{"formula": "Ba₃In₂O₅Cl₂", "sg": "I4/mmm, No. 139", "xc": "DFT-r2SCAN", "phonon cutoff frequency [cm^-1]": 730, "frequency of the uppermost LO branch as q → 0 [cm^-1]": 730}
{"formula": "Mg₃SeS₂", "sg": "Immm, No. 71", "xc": "DFT-r2SCAN", "phonon cutoff frequency [cm^-1]": 384, "frequency of the uppermost LO branch as q → 0 [cm^-1]": 384, "first moment of the normalized phonon density of states [cm^-1]": 205, "Debye temperature from the mean phonon frequency [K]": 393, "largest phonon band gap [cm^-1]": 0, "ZPE [meV per atom]": 38.1}
{"formula": "strontium metatantalate", "sg": "C2/m, No. 12", "xc": "DFT-r2SCAN", "phonon cutoff frequency [cm^-1]": 886, "frequency of the uppermost LO branch as q → 0 [cm^-1]": 886, "first moment of the normalized phonon density of states [cm^-1]": 360, "Debye temperature from the mean phonon frequency [K]": 690, "largest phonon band gap [cm^-1]": 0, "ZPE [meV per atom]": 66.9}
{"formula": "Cd2UO5", "sg": "C2/c", "xc": "DFT-r2SCAN", "phonon cutoff frequency [cm^-1]": 734, "frequency of the uppermost LO branch as q → 0 [cm^-1]": 734, "first moment of the normalized phonon density of states [cm^-1]": 280, "Debye temperature from the mean phonon frequency [K]": 537, "largest phonon band gap [cm^-1]": 20, "ZPE [meV per atom]": 52.1}
{"formula": "barium bromoiodide", "sg": "Pnma, No. 62", "xc": "r2SCAN+rVV10", "phonon cutoff frequency [cm^-1]": 154, "frequency of the uppermost LO branch as q → 0 [cm^-1]": 154, "first moment of the normalized phonon density of states [cm^-1]": 82, "Debye temperature from the mean phonon frequency [K]": 157, "largest phonon band gap [cm^-1]": 0, "ZPE [meV per atom]": 15.2}
{"formula": "CaFe2Si2", "sg": "I4/mmm", "xc": "DFT-r2SCAN", "phonon cutoff frequency [cm^-1]": 392, "first moment of the normalized phonon density of states [cm^-1]": 241, "Debye temperature from the mean phonon frequency [K]": 462, "largest phonon band gap [cm^-1]": 40, "ZPE [meV per atom]": 44.8, "constant-volume specific heat capacity at 298 K [J g⁻¹ K⁻¹]": 0.531}
{"formula": "SnB5O7F3", "sg": "Cmc21", "xc": "DFT-r2SCAN", "phonon cutoff frequency [cm^-1]": 1502, "frequency of the uppermost LO branch as q → 0 [cm^-1]": 1484, "first moment of the normalized phonon density of states [cm^-1]": 605, "Debye temperature from the mean phonon frequency [K]": 1161, "largest phonon band gap [cm^-1]": 88, "ZPE [meV per atom]": 112.5}
{"formula": "Ba₂OSe", "sg": "Pnma, No. 62", "xc": "r2SCAN+rVV10", "phonon cutoff frequency [cm^-1]": 414, "frequency of the uppermost LO branch as q → 0 [cm^-1]": 414, "first moment of the normalized phonon density of states [cm^-1]": 140, "Debye temperature from the mean phonon frequency [K]": 268, "largest phonon band gap [cm^-1]": 0, "ZPE [meV per atom]": 26.0}
{"formula": "YPt2Sn", "sg": "P63/mmc", "xc": "DFT-r2SCAN", "phonon cutoff frequency [cm^-1]": 193, "first moment of the normalized phonon density of states [cm^-1]": 116, "Debye temperature from the mean phonon frequency [K]": 223, "largest phonon band gap [cm^-1]": 16, "ZPE [meV per atom]": 21.6, "constant-volume specific heat capacity at 298 K [J g⁻¹ K⁻¹]": 0.162}
{"formula": "CuAu-type InGaAs₂", "xc": "r2SCAN+rVV10", "phonon cutoff frequency [cm^-1]": 265, "frequency of the uppermost LO branch as q → 0 [cm^-1]": 265, "first moment of the normalized phonon density of states [cm^-1]": 163, "Debye temperature from the mean phonon frequency [K]": 313, "largest phonon band gap [cm^-1]": 0, "ZPE [meV per atom]": 30.3, "experiment": "Ga0.5In0.5As (alloy, F-43m): zone-centre LO phonon = 28.9 meV (film, 300 K, InAs-like mode, infrared reflection)"}
{"formula": "Na₃IrO₄", "sg": "Cmmm, No. 65", "xc": "DFT-r2SCAN", "phonon cutoff frequency [cm^-1]": 686, "frequency of the uppermost LO branch as q → 0 [cm^-1]": 686, "first moment of the normalized phonon density of states [cm^-1]": 331, "Debye temperature from the mean phonon frequency [K]": 634, "largest phonon band gap [cm^-1]": 0, "ZPE [meV per atom]": 61.5}
{"formula": "Cu₂AuAsSe₄", "sg": "I4̄2m, No. 121", "xc": "DFT-r2SCAN", "remark": "may be too low, without LO-TO splitting", "phonon cutoff frequency [cm^-1]": 233}
{"formula": "Gd₃CuGeS₇", "sg": "P6₃, No. 173", "xc": "DFT-r2SCAN", "phonon cutoff frequency [cm^-1]": 435, "frequency of the uppermost LO branch as q → 0 [cm^-1]": 435, "first moment of the normalized phonon density of states [cm^-1]": 200, "Debye temperature from the mean phonon frequency [K]": 384, "largest phonon band gap [cm^-1]": 39, "ZPE [meV per atom]": 37.2}
{"formula": "La₂(C₃H₂O₆)₃·6H₂O", "sg": "R32, No. 155", "xc": "r2SCAN+rVV10", "phonon cutoff frequency [cm^-1]": 3594, "frequency of the uppermost LO branch as q → 0 [cm^-1]": 3594, "first moment of the normalized phonon density of states [cm^-1]": 950, "Debye temperature from the mean phonon frequency [K]": 1823, "largest phonon band gap [cm^-1]": 1263, "ZPE [meV per atom]": 176.7}
{"formula": "La₂W₂O₉", "sg": "P1̄, No. 2", "xc": "DFT-r2SCAN", "phonon cutoff frequency [cm^-1]": 922, "frequency of the uppermost LO branch as q → 0 [cm^-1]": 921, "first moment of the normalized phonon density of states [cm^-1]": 357, "Debye temperature from the mean phonon frequency [K]": 685, "largest phonon band gap [cm^-1]": 40, "ZPE [meV per atom]": 66.4}
{"formula": "InSbS", "sg": "C2/m, No. 12", "xc": "r2SCAN+rVV10", "phonon cutoff frequency [cm^-1]": 296, "frequency of the uppermost LO branch as q → 0 [cm^-1]": 286, "first moment of the normalized phonon density of states [cm^-1]": 151, "Debye temperature from the mean phonon frequency [K]": 291, "largest phonon band gap [cm^-1]": 41, "ZPE [meV per atom]": 28.2}